DFT results

LaMnOTe₂ (space group C2/m), iodine dopant on a tellurium site (ITe) (3-fold site), 1 in 12 | PBEsol (remark: not the ground state) | DOS within ~0.4 eV of E_F 0.383 states/eV per atom | net magnetic moment of the simulation cell (spin only) 24.96 μ_B | largest local magnetic moment (spin contribution) 3.822 μ_B
NbRhCo₂ (space group P4/mmm), neutral vacancy on the rhodium sublattice (VRh), 32-atom cell | r2SCAN | DOS within ~0.4 eV of E_F 0.856 states/eV per atom
τ-MnAl (space group P4/mmm) | HSE12s | DOS within ~0.4 eV of E_F 0.365 states/eV per atom | spin polarisation near the Fermi level -50.64 % | largest local magnetic moment (spin contribution) 3.918 μ_B; vs experimental value: MnAl (τ, P4/mmm): ordered moment 1.94 μB (for Mn)
ScHf3Zr2 (space group P-62m), neutral Zr vacancy, 48-atom cell | optB88-vdW | DOS within ~0.4 eV of E_F 0.992 states/eV per atom
211 MAX phase V₂AlC, silicon dopant on a vanadium site (Si(V)), 1 in 16 | optPBE-vdW | DOS within ~0.4 eV of E_F 0.584 states/eV per atom
ZrPd9Sb2 (space group P4/mmm) | r2SCAN | DOS within ~0.4 eV of E_F 0.440 states/eV per atom
Hf₃Cu₄Si₄ (space group C2/m), neutral vacancy on the silicon sublattice (VSi) (9-fold site), 33-atom cell | PBEsol | DOS within ~0.4 eV of E_F 0.394 states/eV per atom
Nb₂Pt₂S₆TeSe (space group Cm) | rVV10 | DOS within ~0.4 eV of E_F 0.424 states/eV per atom | G_VRH 26.46 GPa | polycrystalline Young's modulus (Hill) 66.86 GPa | highest Gamma-point phonon wavenumber of the calculated cell 385.6 cm⁻¹ | NbPtS₃Se–NbPtS₃Te mixing energy (Pm endmembers as reference) -1.966 meV atom⁻¹ | Poisson's ratio (Voigt–Reuss–Hill average) 0.264